| Compound | Symmetry | Case | Functional | Remark | Result |
|---|---|---|---|---|---|
| amorphous InGaO_x (In/Ga = 1/2) | - | O atom (bonded to 3 In and 1 Ga; 3.09 Å from the defect) at an O vacancy with two H 3.5 and 4.1 Å away (charge 0; as two H on metals; the missing O was bonded to 1 In and 2 Ga; the metals nearest to the vacant site are Ga at 2.0 Å, In at 2.0 Å, Ga at 2.3 Å, In at 3.0 Å and In at 3.5 Å) | HSE06 on r²SCAN geometries | such values missed their lab check; a learned potential made the glass | ¹⁷O QCC (C_Q) 3.42 MHz |
| bare (0001)-oriented cobalt surface | - | surface Co atom (bonded to 9 Co, and to Al of the adsorbate; 0.1 Å below the adsorbate-free surface's top heavy atom; one of 2 alike) beside the adsorbed product of the step AlCl3 → AlCl2* + Cl*, surface coverage 1.19 nm⁻² | r²SCAN on r²SCAN+rVV10 geometries | the product may have lower forms | ground-state Bader charge of Co -0.63 e; QTAIM charge of Co in the presence of the core hole, including the hole's charge -0.59 e; local spin magnetic moment on Co in the ground state 1.55 μB; Co local spin moment in the core-ionized state 0.33 μB; initial-state ΔBE(Co 2p3/2) range across like atoms (max − min) 0.08 eV |
| the aqueous cleavage of the Si-N bond of Si(NH2)2(OH)-NHSiH3 (a cluster model of silicon nitride) by HF | - | 1 further explicit water, etchant at 1 mol/L, associative path | LC-ωPBE-D3(BJ)/SMD//B3LYP-D4 | this method missed its lab check | free energy of the pre-reaction complex with respect to the isolated reactants at 25 °C 0.1 kJ mol⁻¹; Gibbs free energy of the first transition state (Si-F bond formation) relative to the separated reactants at 25 °C 15.2 kJ mol⁻¹; Gibbs energy change from the separated reactants to the first intermediate (adduct) at 25 °C -55.5 kJ mol⁻¹; ΔG(separated reactants → TS2) at 25 °C with 2 H transfers in TS2 18.3 kJ mol⁻¹; second-intermediate free energy referenced to the free reactants (adduct, 25 °C) -2.3 kJ mol⁻¹; Gibbs energy ΔG of the Si–N bond-breaking transition state TS3 at 25 °C referenced to infinitely separated reactants 9.8 kJ mol⁻¹ |
| aqueous-phase reaction SiH3-SiH3 + HF2⁻ (Si–Si cleavage, Si cluster model) | - | 4 additional explicit H₂O, etchant at 1 mol L⁻¹, associative reaction path | ωB97M-V/C-PCM//B3LYP-D4 | this method missed its lab check | free energy of the pre-reaction complex with respect to the isolated reactants at 25 °C 32.4 kJ mol⁻¹; Gibbs free energy of the first transition state (Si-F bond formation) relative to the separated reactants at 25 °C 71.6 kJ mol⁻¹; Gibbs energy change from the separated reactants to the first intermediate (adduct) at 25 °C 58.4 kJ mol⁻¹; free energy of intermediate 2, with the bond cleaved and a new group on the centre, relative to the isolated reactants at 25 °C 86.0 kJ mol⁻¹; free energy of the third transition state (2 hydrogen transfers) relative to the isolated reactants at 25 °C 96.3 kJ mol⁻¹; ΔG_PC relative to isolated reactants (T = 25 °C) -76.0 kJ mol⁻¹ |
| amorphous InZnO_x (In/Zn = 5/1) | - | In atom (bonded to 6 O; 2.63 Å from the defect) at interstitial H (charge +1; as a hydroxyl; nearest metals In at 2.5 Å, In at 2.6 Å, In at 2.7 Å, In at 2.8 Å and In at 3.2 Å) | LAK on r²SCAN geometries | such values missed their lab check, which had only other elements; a learned potential made the glass; the sign means little, as η is near 1 | nuclear quadrupole interaction constant C_Q(¹¹⁵In) -164 MHz |
| wurtzite GaN | P63mc | F on N's site next to P on N's site, charge +1, spin 1/2, about C1 symmetry, nucleus: Ga with 3 N at 1.94 Å and 1 P at 2.25 Å, 3.6 Å from the atom with the most spin | hybrid DFT (HSE06) | this charge is never the stable one; the isotropic part lacks core polarization | smallest-magnitude principal value of the ⁶⁹Ga hyperfine tensor 39.3 MHz; middle principal value of A(⁶⁹Ga) by magnitude 39.5 MHz; largest-magnitude principal value of the ⁶⁹Ga hyperfine tensor 47.3 MHz |
| product complex of the gas-phase ligand exchange BH(CH3)2 + BH3 → BH2CH3 + BH2CH3 | - | 2S+1 = 1 | ωB97X-D3(BJ) | - | molar entropy at 298 K and 1 bar referenced to the isolated reactants -168.2 J/(mol K); bond length d_B–B of the additional intermolecular bond between the reactants 1.78 angstrom; Mayer bond order of the additional B–B bond between the two reactants 0.35; B···H separation in the additional bonding contact between the reactants 1.32 angstrom; order of the additional boron-hydrogen bond between the two reacting species from Mayer analysis 0.47; Hirshfeld fragment charge (first reactant) -0.08 e |
| missing O atom near the interface of a GeO2 film on Ge(001) | - | 1.9 Å into the amorphous GeO2 from interface 1, total charge 0, reaction: Ge-Ge + H2O → Ge-OH + H-Ge | DFT (r2SCAN) | one path at one site in one model; may include a change elsewhere in the stack; the products have a lower arrangement; only H's modes are counted, with one too many at the saddle; not checked against measurements | zero-point energy contribution to the forward reaction barrier for hydrogen (¹H) -0.067 eV; zero-point energy correction to the forward activation energy, with deuterium -0.048 eV; zero-point vibrational energy correction to the reverse activation barrier, ordinary hydrogen (¹H) 0.042 eV; zero-point vibrational energy correction to the reverse activation barrier, deuterium isotope 0.030 eV; change in reaction energy due to zero-point energy, for hydrogen -0.109 eV; reaction ZPE change, products minus reactants, with D -0.077 eV |